Simulation summary

r2SCAN-D4//PBE0-D3(BJ) gives the gas-phase reaction Sb(OtBu)3 + NH3 → Sb(NH2)(OtBu)2 + tBuOH (remark: not checked against measurements) a reaction enthalpy at 298 K of 37.6 kJ/mol.
optB88-vdW//PBE0-D3(BJ) gives the gas-phase reaction ZrCl4 → ZrCl3 + Cl (remark: not checked against measurements) a reaction enthalpy at 298 K of 481.2 kJ/mol.
r2SCAN+rVV10//PBE0-D3(BJ) predicts that the gas-phase reaction Ni(iPr-dad)2 → Ni(CH3CH(CH3)NCHCHNCHCH3)(iPr-dad) + CH3 (iPr-dad: 1,4-diisopropyl-1,4-diazabutadiene) (remark: not checked against measurements; a ground state's spin is unsure) has a reaction enthalpy at 298 K of 203.7 kJ/mol.
RPBE//PBE0-D3(BJ) predicts that the gas-phase reaction cyclo[CH(CH3)CH2CH2CH2CH2] → cyclo[CH2CH2CH2CH2CH] + CH3 has a reaction enthalpy at 298 K of 311.6 kJ/mol.
ωB97M(2)//PBE0-D3(BJ) gives the gas-phase reaction cyclo[CH2CH2CH2CH2CH2CH2] → cyclo[CH2CH2CH2CH2CH2CH] + H a reaction enthalpy at 298 K of 415.9 kJ/mol.
PBE0-D3(BJ) predicts that the gas-phase reaction InH2Ph → InH + C6H6 (remark: not checked against measurements) has a reaction enthalpy at 298 K of -12.1 kJ/mol and a reaction entropy at 298 K and 1 bar of 116 J/(mol K).
PBE0-D3(BJ)//ωB97X-D3(BJ) gives the gas-phase reaction Al(CH3CH(CH3)O)(CH3)2 + SiF(OSiH3)3 → Al(CH3)2F + Si(OSiH3)3(OCH(CH3)2) (second reactant: a molecular model of a fluoride; surface modeled: silica) (remark: not checked against measurements; the pair has a much lower bound form, so the molecule may stay on the site instead) a reaction enthalpy at 298 K of -21.6 kJ/mol.
CCSD(T)//PBE0-D3(BJ) predicts that the gas-phase reaction Y(OEt)3 → Y(OH)(OEt)2 + C2H4 (remark: not checked against measurements) has a reaction enthalpy at 298 K of 53.5 kJ/mol.
ωB97M-V//PBE0-D3(BJ) predicts that the gas-phase reaction Rh(acac)(cod) → Rh(cod) + acac (acac: acetylacetonate, cod: 1,5-cyclooctadiene) (remark: not checked against measurements) has a reaction enthalpy at 298 K of 417.1 kJ/mol.
CCSD(T)//ωB97X-D3(BJ) gives the gas-phase oxidative addition Ir(acac) + NH3 → IrH(acac)(NH2) (acac: acetylacetonate) (remark: the same calculation in ωB97M-V missed its lab check on transition metals' reaction enthalpies) a reaction enthalpy at 298 K of -230.2 kJ/mol.
CCSD(T)//ωB97X-D3(BJ) gives AlF3 + (CH3)2NNH2 → Al(CH3N(CH3)NH)F2 + HF (protonolysis, gas phase) a reaction enthalpy at 298 K of 54.5 kJ/mol.
CCSD(T)//ωB97X-D3(BJ) gives gas-phase abstraction from TiI4 by atomic hydrogen to form TiI3 and HI (remark: the same calculation in ωB97M-V missed its lab check on transition metals' reaction enthalpies) a reaction enthalpy at 298 K of -49.8 kJ/mol.